LAK on r²SCAN geometries gives an O atom (bonded to 3 In; to 4 In without the defect; 3.81 Å from the defect) at interstitial H (charge -1; as a hydroxyl; nearest metals In at 2.6 Å, In at 2.6 Å, Zn at 2.7 Å, In at 2.7 Å and Zn at 2.7 Å) in amorphous indium-zinc oxide (1:1 In:Zn) (remark: such values missed their lab check; a learned potential made the glass; the structure isn't a minimum in HSE06; it may ionize in a larger cell; metals trap two of the electrons, and in HSE06 such forms are almost never as stable as charge +1; includes a lasting rearrangement of the glass) a nuclear quadrupole coupling constant C_Q of ¹⁷O of 2.11 MHz.
HSE06 ΔSCF on r²SCAN geometries gives an O atom (neighbours In at 2.09 Å (which has 5 O), In at 2.12 Å (5 O), In at 2.20 Å (6 O); H at 2.30 Å; 2.3 Å from the defect) at interstitial H (charge -1; as H on metal; nearest metals Zn at 1.6 Å, In at 1.9 Å, In at 2.4 Å, In at 3.1 Å and In at 3.2 Å) in amorphous oxide with a metal composition of In:Ga:Zn = 4:2:3 (remark: not checked against measurements; a learned potential made the glass; usually not the lowest form at this charge; includes a lasting rearrangement of the glass; without the cell's charged background, about 0.2 eV higher per unit of positive charge) an O 1s binding energy relative to the average for oxygen in the defect-free film of -0.82 eV.
CCSD(T)//ωB97X-D3(BJ) predicts that the electron-induced heterolytic cleavage SbCl₃(OH₂) → SbCl₂(OH₂)⁺ + Cl⁻ in the gas phase (remark: not checked against measurements) has a thermodynamic energy threshold E_thr at 0 K of 7.00 eV.
LDA gives wurtzite-type GaN with calcium substituted on 25% and germanium on 25% of the cation sites (σ = 0, monodomain, single SQS configuration, Ga₂₄Ca₁₂Ge₁₂N₄₈) (remark: the same calculation in r2SCAN+rVV10 missed its lab check) a piezoelectric modulus d33 of 8.2 pm/V, a piezoelectric modulus d31 of -3.8 pm/V, a piezoelectric modulus d15 of -4.2 pm/V and an effective thin-film piezoelectric constant d33,f, clamped in plane, along c of 4.87 pm/V.